First-principles data

HfZrNb2N4 (P3m1), (11-20) surface, 6.1 Å film by r2SCAN meta-GGA => DOS near E_F (about ±0.2 eV) 0.577 states/eV per atom
AlGa3AsSb3 (Cm) by PET-MAD-S 1.6 (machine-learned potential) => volume 27.6 Å³/atom
Mg3Pt12Ge (P4/mmm), Cu-on-Mg substitution (site 1 of 2), 1 in 6 by DFT (PBEsol) => substitution energy 1.95 eV
Ti2VSe6 (C2/m), sheet, 1 layer by HSE06+D3(BJ) => DOS near E_F (about ±0.2 eV) 0.145 states/eV per atom, spin polarization near E_F 24.40 %, largest on-site spin moment 1.723 μ_B
Cd2ZnS2Te (P3m1) by PET-OMAD-S+D3(BJ) (machine-learned potential) => volume 24.9 Å³/atom
ZrPtSSe3 (Pm), 2D form, 2 layers by r²SCAN+D3(BJ)-ATM => cleaving energy 0.32 J/m2
Zr2Si (I4/mcm), Al substituting for Zr, 1 in 16 by r²SCAN+SOC => DOS near E_F (about ±0.4 eV) 0.565 states/eV per atom
ZrSnS4, 2D form by DFT-LDA => ionization potential 6.76 eV
cobalt(III) phosphate (Pnma), Mg-on-Co substitution, 1 in 8 by DFT (PBEsol) (remark: not the ground state; doubtful: the moment doesn't fit the electron count, so bands are partly filled on this k-mesh) => total spin moment per cell 27.86 μ_B, largest on-site spin moment 2.923 μ_B
Fe4Ni (R-3m) by MACE-MPA-0 (machine-learned potential) => minimum optical phonon frequency ω_min at the Γ point (imaginary modes negative) 53.98 cm^-1
ThIrSi3 (I4mm), neutral Th vacancy, 25-atom cell, from the pure elements by r²SCAN+SOC => E_f 3.68 eV
double perovskite Ba2MgUO6, neutral Mg antisite on the U site, 40-atom cell, from the pure elements by PET-OMat-S+D3(BJ) (machine-learned potential) => E_f 11.58 eV
Cr3Si-type Mo3Pt by HSE06 hybrid DFT => calculated E_gap 0.00 eV; vs experimental value: band gap = 0 eV (A15, a metal, no gap)
Sn2Ge5 (P-1), neutral Ge antisite on the Sn site (next to 3 Ge and 1 Sn), 28-atom cell by r2SCAN meta-GGA => DOS near E_F (about ±0.4 eV) 0.055 states/eV per atom
Hf6CoP2 (P31m), Nb-on-Hf substitution (14-fold site), 1 in 18 by DFT (PBEsol) => substitution energy 0.13 eV
Zr4C3Si (P6_3/mmc), neutral Si vacancy defect, 64-atom cell by r2SCAN meta-GGA => average outward displacement of the defect's nearest neighbors -0.001 Å, largest host-atom relaxation distance 0.222 Å
bismuth oxyselenide (I4/mmm), Si-on-Se substitution, 1 in 5 by LAK => total spin moment per cell 2 μ_B
Y8ZnAl2 (C2/m) by SevenNet-l3i5 (machine-learned potential) (remark: doubtful: it relaxed to a cell whose proportions differ from the given one's by over 8%) => isotropic shear modulus μ (Hill approximation) 10.37 GPa, isotropic Young's modulus in the Voigt–Reuss–Hill (VRH) scheme 29.00 GPa, ν_VRH 0.398, v_L (polycrystal) 3.656 km/s, transverse acoustic velocity v_T in polycrystalline form 1.507 km/s, Debye temperature Θ_D from the average sound velocity 168.3 K
Zr2Ta3Si4 (P2_1/c) by r²SCAN+SOC => DOS near E_F (about ±0.4 eV) 0.329 states/eV per atom
K2As3 (Fmmm), Ba-on-K substitution (8-fold site), 1 in 12 by SevenNet-l3i5 (machine-learned potential) => substitution energy -1.11 eV
VPd2NiGe2 (P-4m2) by r2SCAN meta-GGA => calculated E_gap 0.00 eV
Ga4N2PAs (010) (Cm), 3.5 Å film by DFT (PBEsol) => specific surface energy 0.26 J/m2
LaGa2Al2 (I4/mmm), Lu-on-La substitution, 1 in 9 by r2SCAN meta-GGA => cell parameter a 4.262 Å, c-axis lattice parameter 11.05 Å, mean dopant–neighbour distance over the 16 closest atoms 3.353 Å, change in average atomic volume -1.030 %
MgAg2TiSe4 (100) (I-4), 14.8 Å film by HSE06 hybrid DFT => calculated E_gap 1.66 eV